Ge2BiGaTe5 [P3m1], P3m1 order with 10% unlike pairs by optB86b-vdW (remark: doubtful: it includes the strain energy of another functional's geometry) => formation energy -0.1 eV/atom
Ga2Cu [#123] by PET-OMat-S (machine-learned potential) => formation energy 0.0 eV/atom
KFeHf2O6 [#47] by DFT (PBE) => density of states within about 0.2 eV of the Fermi level 0.243 states/eV per atom, spin polarisation near the Fermi level -54.34 %, largest spin moment on one atom 3.289 μB
tetragonal rutile vanadium dioxide, (001)-plane biaxial strain: -1% by DFT (PBEsol) => strain normal to the (001) plane 0.757 %
HfZrTi2O8 [#21], (100) in-plane biaxial strain of +2%, no out-of-plane cell relaxation by CHGNet 0.3.0 (machine-learned potential) => energy relative to the unstrained cell 11.04 meV/atom, mean in-plane stress, positive in tension 6.551 GPa
BaGaGeH [#156], fixed SrGaGeH cell by DFT (PBE) => shear modulus (Hill average) 43.49 GPa, Young's modulus (Hill average) 106.3 GPa, elastic constant C11 147.2 GPa, elastic constant C12 36.60 GPa, elastic constant C13 38.34 GPa
Ag3Cu3Sn2 [#6], under uniaxial strain of +0.75% in the [010] direction by DFT-LDA => density of states within about 0.2 eV of the Fermi level 0.254 states/eV per atom, energy relative to the unstrained cell 0.268 meV/atom, uniaxial stress, positive in tension 0.813 GPa
WRu6 [I4/mmm] by PET-OMat-S (machine-learned potential) => formation energy 0.1 eV/atom
Li2FeCuO4 [I-4m2], -1.5% uniaxial strain along [001] by PET-OMat-S (machine-learned potential) => energy relative to the unstrained cell 0.936 meV/atom, uniaxial stress, positive in tension -2.249 GPa
Zn3NCl3 [#221] by DFT (PBEsol) => formation energy -0.4 eV/atom
In3NPAs [#156] by DFT (PBE) => formation energy 0.0 eV/atom
CoAgCu2 [Pmm2] by DFT-LDA (remark: doubtful: it includes the strain energy of another functional's geometry) => formation energy 0.3 eV/atom
CoNiO2 [#10], (001) in-plane biaxial strain of +2.4%, no out-of-plane cell relaxation by DFT-LDA => mean distance to the nearest neighbour 2.049 Å, shortest distance from Co to its first shell of neighbours 2.049 Å, longest distance from Co to its first shell of neighbours 2.089 Å
Cd3ZnTe2Se2 [#6] by Stillinger-Weber (force field) => volume 29 Å³/atom
HgZn2Sn [#216] by PW91 => mean Fermi velocity 11.28 10⁵ m/s
LaYH6O6 [#174], (0001)-plane biaxial strain: -1.2% by DFT (PBE) => electron effective mass 0.52 m_e